Task: estimate the r2SCAN on r2SCAN+rVV10 geometries result for the reaction Ga-O + H2 → Ga-H + H-O of one molecule with one Ga-O bond in amorphous Ga2O3 (at one 1.78 Å bond picked for a low transition state and for a low product, with the attacked Ga bonded to 4 O, and the leaving O to 2 Ga at an angle of 140° to the bond) (remark: the same calculation in r2SCAN+rVV10 missed its lab check on reaction energies; a learned potential made the glass; other bonds change too; the search is unsure in glasses with a metal; reducing the cations instead may be far more favourable; the attacked bond doesn't fully break).
Answer: ΔE<sub>rxn</sub> (vs. free molecule + empty glass, negative = favourable) -0.52 eV

Task: estimate the optB88-vdW//rev-vdW-DF2 result for the reaction H2* + Cl* → HCl* + H* on Hf/N-terminated HfN(100) (remark: the same calculation in rev-vdW-DF2 missed its lab check; freeing the products takes more than this barrier; the path's real top is probably higher; probably too high; only an estimate, as no saddle converged; a reactant or product has no intact minimum).
Answer: activation barrier with respect to the separately adsorbed reactants 1.89 eV

Q: What does r2SCAN-D4//ωB97X-D3(BJ) give for dissociative ionization of gaseous BCl<sub>2</sub>(NC<sub>4</sub>H<sub>8</sub>) into BCl(NC<sub>4</sub>H<sub>8</sub>) + Cl⁺ + 2 e⁻ by electron impact (ligand: pyrrolidino) (remark: not checked against measurements)?
A: The E<sub>th</sub> (thermochemical, 0 K) is 18.09 eV.

Q: What does PBE0-D3(BJ)//ωB97X-D3(BJ) give for the gas-phase ligand transfer Rh(hfacac)(CO)2 + AlCl3 -> RhCl(CO)2 + Al(hfacac)Cl2 (hfac: hexafluoroacetylacetonate) (remark: not checked against measurements)?
A: The singlet TS enthalpy at 298 K with respect to the isolated reactants (step 1 of 2) is -71.9 kJ/mol.

Q: What does r2SCAN+rVV10 give for a free-standing ZrO<sub>2</sub> slab (parent phase: monoclinic P21/c, orientation: (001), cation layers: 6) (p(2×1), clean surfaces, 1 Ca on Zr sites plus 1 O vacancy per 54 Å², dopants one cation layer below the surface) (remark: not checked against measurements; includes a move of the O vacancy to the surface)?
A: The E<sub>sol</sub> per Ca (rocksalt CaO → monoclinic ZrO<sub>2</sub>) is 0.389 eV per Ca and the ΔE<sub>vac</sub>(doped) − ΔE<sub>vac</sub>(undoped) with ΔE<sub>vac</sub> taken as dopant-side face minus far face is -1.16 eV.

Q: What does r2SCAN+rVV10 give for an α-PbO<sub>2</sub>-type (TiO<sub>2</sub>)_16 cell with Sc occupying 2 and Mo occupying 1 of the Ti positions (stress-free P1 structure, lowest-energy arrangement identified) (remark: not checked against measurements; the α-PbO2-type cell's phonons weren't tested)?
A: The shortest crystallographic axis length is 4.575 Å, the second-longest lattice constant is 4.935 Å, the length of the longest unit-cell vector is 5.536 Å, the volume per f.u. is 31.25 Å^3 and the largest deviation of an atom from its ideal position is 0.22 Å.

Task: estimate the HSE06 hybrid DFT result for interstitial Au in Si2N2O [Cmc21] (in the lowest form on its migration path) (remark: not checked against measurements).
Answer: lowest principal value of the force dipole tensor at defect charge q = +1, Fermi level at the top of the valence band (positive when it dilates the crystal) 0.1 eV, intermediate principal component of the defect elastic dipole in charge state +1, Fermi energy at the valence-band maximum, positive for a defect that expands the host 0.8 eV and elastic dipole tensor, max. principal value (q = +1, E<sub>F</sub> at VBM, > 0 for expansion) 2.2 eV

Task: estimate the r2SCAN meta-GGA result for Si3Ge (P-4m2) with Al on 0.521% of the Si sites (1.9×10²⁰ cm⁻³) (ordered alloy, periodic array of neutral dopants, site beside 2 Si and 2 Ge, at the undoped r2SCAN lattice, site symmetry mm2, no spin-orbit coupling) (remark: not checked against measurements; another form is close in energy, and other methods may prefer it).
Answer: p/N<sub>A</sub> 1

Q: What does r2SCAN meta-GGA give for an O atom (bonded to 4 In; 2.72 Å from the defect) at interstitial H (charge +1; as a hydroxyl; nearest metals In at 2.5 Å, In at 2.6 Å, In at 2.7 Å, In at 2.8 Å and In at 3.0 Å) in am-In<sub>2</sub>O<sub>3</sub> (remark: not checked against measurements; a learned potential made the glass; without the cell's charged background, about 0.2 eV higher per unit of positive charge; with the core hole its sign may differ)?
A: The initial-state oxygen 1s core-electron binding energy minus its mean value in the film without defects is -0.22 eV and the O 1s binding energy shift in the initial-state approximation, relative to the same atom without the defect is 0.05 eV.

Q: What does TASK on r2SCAN geometries give for BAs (F-43m) with 6.25% of the B atoms replaced by C (2.3×10²¹ cm⁻³) (periodically doped with neutral impurities, r2SCAN cell parameters from before doping, excluding SOC) (remark: the same calculation in HSE06 missed its lab check; the band is ill-defined at some k-points; the Fermi level is uncertain)?
A: The height of the Fermi level above the valence band top is 1.877 eV.

Q: What does HSE06 hybrid DFT give for a Ge monovacancy near the interface between Al<sub>2</sub>O<sub>3</sub> and Ge(001) (Ge side of interface 1 (upper Ge(001) face adjoining Al<sub>2</sub>O<sub>3</sub>), depth 3.3 Å, site with 4 Ge neighbors) (remark: one site in one model)?
A: The total spin moment in charge state -4 is 0.00 Bohr magnetons and the shortest Ge-Ge distance across the vacancy in charge state -4 is 3.18 Å.

Q: What does DFT (PBEsol) give for interstitial C at the coincidence interface of B20 CoSi(001) with O-terminated α-quartz SiO2(0001) (1 solute per 1.54 nm², 8:7 surface unit cell match, twist angle 0°, SiO<sub>2</sub> strain 2.9% and 1.8%) (remark: the same calculation in r2SCAN missed its lab check; an idealized interface, with no sites tried inside the SiO2; the partner has distorted; the host has moments that may be an artifact; the interface was relaxed in a higher electronic state; the fracture surfaces are metastable; the conductor would break within itself first; the bare oxygen-rich face may have a lower form)?
A: The effect of solute on work of separation, per solute atom, Rice-Wang (positive = cohesion-enhancing, negative = embrittling), CoSi-side fracture surface carrying the solute is -0.29 eV.

Q: What does RPBE on r2SCAN+rVV10 geometries give for one Pb atom on suspended monolayer 1H-MoS<sub>2</sub> where the two S atoms of one column are both exchanged for O (remark: not checked against measurements; assumes that the spin changes freely)?
A: The barrier to cross the sheet from its landing position is 7.36 eV.

Task: estimate the r2SCAN meta-GGA result for C-doped GaAlAs<sub>2</sub> (P-4m2, 3.12% of As sites substituted, 6.8×10²⁰ cm⁻³) (ordered alloy, periodic dopants in charge state q = 0, undoped lattice parameters from r2SCAN, w/o SOC) (remark: not checked against measurements).
Answer: p/N<sub>A</sub> 1

Task: estimate the HISS result for C on Si's site with added H near the interface of nitrided SiO2 on the polar faces of 4H-SiC (Si-face 4H-SiC(0001)/nitrided SiO<sub>2</sub> interface 1, 0.7 Å on the 4H-SiC side) (remark: one site in one model; not checked against measurements).
Answer: binding energy E<sub>b</sub> referenced to an isolated H atom, positive for a bound state, with the defect charge unchanged at -1 3.60 eV and E<sub>b</sub> vs. free H atom (E<sub>F</sub> = E<sub>c</sub> of 4H-SiC, > 0 if bound) 3.55 eV

Task: estimate the r2SCAN on PBEsol geometries result for randomly placed Zr atoms on Rh sites in Rh [Fm-3m] (5.8 per 100 lattice sites).
Answer: approximate relative contribution of rhodium to the PDOS at E<sub>F</sub> 99 % and approximate relative contribution of zirconium to the PDOS at E<sub>F</sub> 1 %

Task: estimate the DD-PBE0 on HSE06 geometries result for a complex of Zr at the Al position and Sc at the Al position (ZrAl–ScAl) in wurtzite AlN (charge -1, spin 1, about Cs symmetry, nucleus: Al with 4 N at 1.87 to 1.88 Å, 2.89 Å from the atom with the most spin, mean of 2 alike).
Answer: quadrupole coupling constant C<sub>Q</sub>(²⁷Al) -3.03 MHz and integrated spin magnetization in the atom's Voronoi volume 0.057 electrons

Q: What does RPBE-D3(0) on r2SCAN+rVV10 geometries give for one H2 molecule on free-standing monolayer 1H-MoS2 with a hole of one ring (three Mo and three S columns) (remark: r2SCAN+rVV10 missed its lab check on the few such cases measured; the empty sheet may be in a higher spin state; one such state, which may not be the lowest)?
A: The E(chemisorbed) − E(free gas) is -0.49 eV.

Q: What does optB88-vdW//rev-vdW-DF2 give for MoF<sub>5</sub> on CO-precovered Mo(110) (10.7 CO/nm²) (supercell area of 1.12 nm²) (remark: the same calculation in rev-vdW-DF2 missed its lab check on clean surfaces)?
A: The adsorbate binding energy (negative = attractive) is -1.36 eV.

Q: What does r2SCAN with half a core hole give for an O atom (neighbours Ga at 1.85 Å (which has 4 O), In at 2.08 Å (4 O), In at 2.16 Å (6 O)) in In-Ga-O in the amorphous phase (In:Ga at. ratio 2:1) (quenched, defect-free, sample ID 6, 1 eV broadening applied, energy calibrant: measured ZnO peak) (remark: not checked against measurements; a learned potential made the glass)?
A: The X-ray absorption cross-section σ at O K-edge peak 1 of 2 is 1.05 Mb and the peak absorption cross section at the oxygen K edge (2nd peak out of 2) is 1.13 Mb.

Task: estimate the r2SCAN meta-GGA result for Cu on Al's site in zinc-blende AlAs [F-43m] (in its lowest form at each charge) (remark: the spin is unsure; not checked against measurements).
Answer: charge-state transition level (0/-) referenced to the VBM 0.42 eV, pressure dependence of the (0/-1) level above E<sub>V</sub>, d(E<sub>T</sub> − E<sub>V</sub>)/dP 3 meV/GPa and pressure coefficient of the depth of the (0/-1) charge transition level below the conduction band edge -22 meV/GPa

Task: estimate the PBEsol ΔSCF on r2SCAN+rVV10 geometries result for a surface Ni atom (bonded to 4 Si, and to I and Hf of the adsorbate; 0.2 Å above the adsorbate-free surface's top heavy atom) beside reacted HfI4 (split into HfI2 (on Ni and Si), I (on Ni) and I (on Si)) on bare NiSi (010) substrate (Pnma axes, b < a, c) (at a coverage of 0.89/nm²) (remark: its lab check passed, but had no case like this; the thin slab distorts; the surface is metastable, as it has a lower form; other products may be lower).
Answer: Ni 2p3/2 core-level shift with respect to the substrate line -0.68 eV

Q: What does r2SCAN meta-GGA give for an O atom (bonded to 3 In and 1 Zn; 2.47 Å from the defect) at an O vacancy holding one H (charge +1; as H on metal; the missing O was bonded to 3 In; nearest metals In at 2.0 Å, In at 2.0 Å, In at 2.2 Å, Zn at 3.3 Å and In at 3.6 Å) in In-Zn-O in the amorphous phase (In:Zn at. ratio 5:1) (remark: such values missed their lab check; a learned potential made the glass)?
A: The ¹⁷O quadrupole coupling constant (C_Q) is -2.61 MHz and the quadrupole asymmetry parameter η is 0.25.

Q: What does HSE06 hybrid DFT give for a complex of interstitial O and Nb at the Zr position (O<sub>i</sub>–Nb<sub>Zr</sub>) in m-ZrO<sub>2</sub> (charge 0, spin 1/2, about C1 symmetry, nucleus: O with 3 Zr at 2.06 to 2.12 Å, 4.41 Å from the atom with the most spin) (remark: this charge is never the stable one)?
A: The ¹⁷O HFC principal value A<sub>ii</sub> (lowest in magnitude) is -2.28 MHz, the ¹⁷O A-tensor eigenvalue of intermediate magnitude is -2.42 MHz, the largest-magnitude principal value of the ¹⁷O hyperfine tensor is -11.5 MHz and the core-polarisation term of the isotropic ¹⁷O HFCC is 2.38 MHz.

Task: estimate the r2SCAN meta-GGA result for an In atom (bonded to 4 O; to 5 O without the defect; 2.31 Å from the defect) at an O vacancy (charge +2; the missing O was bonded to 3 In and 1 Zn; nearest metals Zn at 2.1 Å, In at 2.3 Å, In at 2.4 Å, In at 2.6 Å and Ga at 3.8 Å) in amorphous In-Ga-Zn oxide (In:Ga:Zn = 3:1:1) (remark: not checked against measurements; a learned potential made the glass; without the cell's charged background, about 0.2 eV higher per unit of positive charge; with the core hole its sign may differ).
Answer: initial-state indium 1s core-electron binding energy minus its mean value in the film without defects 0.42 eV and In 1s binding energy shift in the initial-state approximation, relative to the same atom without the defect 0.53 eV

Q: What does ωB97X-D3(BJ) give for the transition state of the gas-phase ligand exchange SiCl(CH3)3 + SiCl(CH3)3 → SiCl2(CH3)2 + Si(CH3)4 (step 1 of 2 on the singlet surface)?
A: The d(Si–C) for the bond formed by the reaction is 2.32 Å and the Si–C Mayer BO (bond made in the reaction) is 0.47.

Task: estimate the DFT (PBEsol) result for Ruddlesden-Popper Sr4Ti3O10 with 1 La for Sr and 1 Na for Sr in 2 formula units (lowest arrangement found, stress-free, space group P1) (remark: not checked against measurements; the Ruddlesden-Popper cell can't hold tilts that may lower it).
Answer: calculated VBM–CBM gap 2.0 eV

Task: estimate the HSE06 hybrid DFT result for a complex of an O vacancy and N at the O position (VO–NO) in α-Al<sub>2</sub>O<sub>3</sub> (μ<sub>tot</sub>(q = +2) = 1 μB, μ<sub>tot</sub>(q = +1) = 0 μB, q = +2 in a metastable atomic configuration).
Answer: charge-state transition level (2+/+) referenced to the VBM 1.68 eV and charge-state transition level (2+/+) under the CBM 6.43 eV

Q: What does r2SCAN meta-GGA give for interstitial H in hexagonal La2O3 [P-3m1] (charge -1, D3d symmetry, local vibrational mode: the 2nd highest of 3)?
A: The E<sub>kin</sub>(atom)/E<sub>kin</sub>(mode) for O at 2.56 Å from the defect H (rank 6 of 6 such atoms, largest share first) is 0.03 and the angle between the c axis and the displacement of the defect H atom is 0 deg.

Q: What does r2SCAN-D4/SMD//B3LYP-D4 give for the aqueous cleavage of the Si-O bond of Si(OH)3-OSi(CH3)3 (a cluster model of a silylated oxide or low-k film) by water (helped by H3PO4) (3 further explicit waters, etchant at 1 mol/L, associative path) (remark: this method missed its lab check; in ωB97M-V/SMD it lies below a neighboring minimum, so is no barrier from that side)?
A: The free energy at 25 °C of the third activated complex (cleavage of the Si-O bond) with the separated reactants taken as zero is 76.3 kJ/mol.

Q: What does rev-vdW-DF2 give for the surface step Al(CH<sub>3</sub>)<sub>3</sub>(ads) → Al(CH<sub>3</sub>)<sub>2</sub>(ads) + CH<sub>3</sub>(ads) on Al/Co-terminated CoAl(110) with a preadsorbed PF<sub>3</sub> coverage of 3.3 nm⁻² (supercell area of 0.91 nm²) (remark: this method puts whole depositions too far uphill; it may split as it lands; an adsorbed state may be short-lived)?
A: The reaction energy E<sub>rxn</sub>, non-interacting separate adsorbates is -1.04 eV.

Task: estimate the HISS result for a Ga dangling bond (backed by three N) with Zn in place of the Ga near the interface of Si3N4 on the polar faces of GaN (0.6 Å into the GaN from interface 1, the Ga face, (0001), of GaN against Si3N4) (remark: one site in one model; a hybrid's energy for a metal is a doubtful reference; not checked against measurements).
Answer: passivation reaction energy (negative if exothermic) exchanging atoms with hcp Zn and α-Ga (Fermi level at mid-gap of GaN) 0.56 eV